Simulation summary

| Crystal | Symmetry | Case | Method | Remark | Enthalpy of formation [eV per atom] |
|---|---|---|---|---|---|
| Sn2ZrTiO6 | P4/mmm | - | SevenNet-l3i5 (machine-learned potential) | - | -2.21 |
| niobium monophosphide (NbP) | P-6m2 | - | WC | doubtful: it includes the strain energy of another functional's geometry | -1.08 |
| LiV₂O₄ spinel | - | Fd-3m symmetry before optimization | DFT (PBE) | - | -2.35 |
| Bi₂RuAlO₆ | P4/mmm | - | MACE-MPA-0 (machine-learned potential) | - | -1.51 |
| HfZr₂TaN₄ | P4mm | - | BLYP | doubtful: it includes the strain energy of another functional's geometry | -1.43 |
| ordered Ge₁.₅Si₁.₅N₄ | Pm | - | DFT (LDA) | doubtful: it includes the strain energy of another functional's geometry | -0.84 |
| BaScO2I | Cmcm | - | r2SCAN+D3(BJ) | - | -3.08 |
| AlBNAs | R3m | - | RPBE+D3 | doubtful: it includes the strain energy of another functional's geometry | -0.53 |